Calculated properties

antiferrodistortive STO, substitutional Os on the Ti site (Os_Ti), charge 0, spin 1, about C1 symmetry, nucleus: Ti with 6 O at 1.89 to 2.02 Å, 3.94 Å from the atom with the most spin
functional: r²SCAN on HSE06 geometries
remark: hardly checked against measurements for such a metal; some of the distortion may be the host's own; in a test radical the isotropic part was over 25% off the all-electron value
⁴⁷Ti isotropic hyperfine coupling constant: 1.04 MHz
dipolar hyperfine constant T for ⁴⁷Ti (A∥ = a_iso + 2T): -0.13 MHz